Simulation summary

cubic KNaCaSn [F-43m, No. 216] was studied in r2SCAN shifted to the HSE06 gap, where its refractive index extrapolated to infinite wavelength equals 3.40, its electronic dielectric constant equals 11.5, its refractive index at a wavelength of 589 nm equals 4.34, its direct optical absorption onset E_onset at 1 μm⁻¹ equals 1.48 eV, its calculated absorption onset relative to the band gap equals 0.38 eV and its direct optical absorption onset E_onset at 10 μm⁻¹ equals 1.57 eV.
Sr2Zn5In [Cmcm] was studied in r²SCAN, where its number of 3d electrons per zinc atom in filled states equals 10, its occupied Zn 3d band centre relative to E_F equals -7.34 eV, its number of 5s electrons per indium atom in filled states equals 1.7, its occupied In 5s band centre relative to E_F equals -5.43 eV, its number of 5p electrons per indium atom in filled states equals 3.3 and its occupied In 5p band centre relative to E_F equals -1.58 eV.